compound & space group & functional & result \\
\hline
α-carbon tetrafluoride & - & mBEEF & theoretical band-gap energy 9.9 eV \\
intermetallic Zn2InBi2 & I4/mmm & PET-OMAD-S (machine-learned potential) & frequency of the lowest Γ-point optical mode (negative values denote imaginary frequencies) 44.86 cm^-1 \\